Within HSE06, V_Si near the interface of SiO2 on the 4H polytype of SiC, (1-100) face (3.8 Å into the 4H-SiC from interface 2, at a site bonded to 4 C) (remark: one site in one model; the defect moves or rebonds away from this site) is found to have a net spin moment (charge state +2) of 0.00 μB and a shortest distance across the vacancy, C-C (charge state +2) of 1.51 Å.